First-principles data

[HSE06] wurtzite AlN with Sb on 25% of the cation sites, stress-free, one quasi-random Al36Sb12N48 cell, single domain (remark: not checked against measurements): e33 = 0.27 C/m2, e31 = 0.24 C/m2, e15 = -0.20 C/m2, effective thin-film piezoelectric coefficient e31,f = 0.15 C/m2
[r2SCAN] MoP (space group P-6m2), self-supporting film (orientation (10-10), thickness 1.12 nm), 8 atomic layers, unlike faces with the top one P-terminated, with 9.7 F atoms/nm² adsorbed in an ordered layer on the top face, 300 K, current along [1-210] (remark: not checked against measurements): G_ball/W = 7.75 G₀/nm, ballistic conductance normalised to cross-sectional area = 0.536 ×10¹⁵ S/m², ballistic conductance per unit area relative to bulk = 0.893, σ/σ_bulk in the constant relaxation time approximation with τ = τ_bulk = 0.618, ballistic conductance ratio G/G_clean (same crystallographic direction) = 0.968
[ωB97M-V without VV10//ωB97X-D3(BJ)] gaseous InMe3(py), name: trimethyl(pyridine)indium: μ_tot = 5.77 D
[ωB97M(2)//PBE0-D3(BJ)] gas-phase reaction Al(CH3CH(CH2)CH3)Cl2 → Al(CH3)Cl2 + CH3CHCH2 (remark: the same calculation in ωB97M-V missed its lab check on main-group barriers): ΔH‡(298 K), single step = 154.5 kJ mol⁻¹
[PBEsol] ZrO2 (polar orthorhombic Pca2₁) doped with Ga on 6.25% of the cation sublattice and charge-balanced by vacancies on 1.56% of O sites, (001) film at -3% biaxial strain, one quasi-random Zr30Ga2O63 cell, single domain, axis 1 the long one and 3 along the polarization as counted from fluorite (remark: not checked against measurements): C11 = 406 GPa, C22 = 387 GPa, C33 = 418 GPa, C23 = 161 GPa, C13 = 131 GPa, C12 = 208 GPa
[HSE06 on r2SCAN geometries] amorphous InGaZnO4 (cooled at 3 K/ps), In atom (neighbours O at 2.02, 2.08, 2.29 and 2.53 Å; nearest metal Zn at 3.23 Å; 2.04 Å from the defect) with the most spin in its sphere at an O vacancy (charge +1; the missing O was bonded to 2 In and 1 Zn; nearest metals In at 2.0 Å, In at 2.1 Å, Zn at 2.1 Å, Ga at 2.9 Å and Zn at 3.4 Å) (remark: a learned potential made the glass; this form is never the stable one in HSE06): s-orbital spin population in the atom's PAW sphere = 0.124 electrons, p-projected spin density integrated over the atomic PAW sphere = 0.061 electrons, atomic d spin population ρ_d within the PAW radius = 0.003 electrons
[RPBE] C at the coincidence interface of Ir(111) with N-terminated WC-type TaN(0001), one solute atom per 1.02 nm², matched at 16:13 surface cells, rotated by 13.9°, TaN strained by 2.7% and 2.7% (remark: the same calculation in r2SCAN missed its lab check; an idealized interface, with no sites tried inside the TaN; the fracture surfaces are metastable): Rice-Wang change in work of separation per solute atom, solute on the TaN fracture surface (negative if embrittling) = 0.50 eV
[r2SCAN-D4/SMD//B3LYP-D4] the aqueous cleavage of the Si-N bond of Si(OH)2-NH in the ring Si(OH)2NH(SiH2NH)3 (a cluster model of silicon nitride) by HF2⁻, 3 further explicit waters, etchant at 1 mol/L, associative path (remark: this method missed its lab check): Gibbs free energy of the reactant complex relative to the separated reactants at 25 °C = 7.8 kJ mol⁻¹, first transition-state free energy referenced to the reactants at infinite separation (silicon–fluorine bond formation, 25 °C) = 34.7 kJ mol⁻¹, Gibbs free energy of the first intermediate (adduct) relative to the separated reactants at 25 °C = 20.8 kJ mol⁻¹, relative Gibbs energy of TS2 (2 H transfers, 25 °C, separated reactants = 0) = 39.4 kJ mol⁻¹, G_rel of intermediate 2 (adduct, 25 °C, reference: reactants at infinite separation) = 9.7 kJ mol⁻¹, G(INT3, adduct) − G(separated reactants) at 25 °C = 12.6 kJ mol⁻¹
[harmonic transition-state theory on rev-vdW-DF2] elementary step *TiNI → *TiN + *I over N/Ti-terminated TiN(100) (remark: this method missed its lab check on barriers; no saddle was found on the path): log10(k_f/s⁻¹) at 200 °C = 2.2, log10(k_f/s⁻¹) at 300 °C = 4.2, log10(k_f/s⁻¹) at 400 °C = 5.6, log10(k_rev/s⁻¹) at 300 °C, per site at unit coverages = 12.5
[PBEsol on HSE06 geometries] MgO (space group Fm-3m), H interstitial neighboring the H interstitial, charge +1, spin 1/2, about D2h symmetry, nucleus: Mg with 6 O at 2.03 to 2.14 Å, 2.03 Å from the atom with the most spin, mean of 4 alike (remark: this charge is never the stable one; the isotropic part lacks core polarization): ²⁵Mg isotropic hyperfine coupling constant = -2.96 MHz, axial component b of the ²⁵Mg hyperfine tensor (A_∥ = A_iso + 2b) = -0.34 MHz
[r2SCAN] amorphous oxide of In and Zn in the atomic ratio 1:2, In atom (bonded to 4 O; to 6 O without the defect; 2.49 Å from the defect) at an O vacancy (charge +2; the missing O was bonded to 4 In; nearest metals In at 2.4 Å, In at 2.4 Å, In at 2.5 Å, In at 2.7 Å and Zn at 3.0 Å) (remark: not checked against measurements; a learned potential made the glass; the structure isn't a minimum in HSE06; without the cell's charged background, about 0.2 eV higher per unit of positive charge; with the core hole its sign may differ): initial-state indium 1s core-electron binding energy minus its mean value in the film without defects = 0.17 eV, ΔE_B(In 1s, initial state) with respect to the same site in the defect-free cell = 0.14 eV
[HSE06 + transition-state theory with a kT/h prefactor] regular Zn-O bonding site near the all-amorphous interface of Al2O3 on In3GaZn2O8, 0.6 Å into the amorphous In3GaZn2O8 from interface 2, total charge 0, reaction: Zn-O + H2 → Zn-H + H-O (remark: one path at one site in one model; may include a change elsewhere in the stack; not checked against measurements): log10 of the reverse-reaction rate per second with zero-point vibrational energy correction, 125 °C = -1.2, log10 of the reverse-reaction rate per second with zero-point vibrational energy correction, 400 °C = 4.8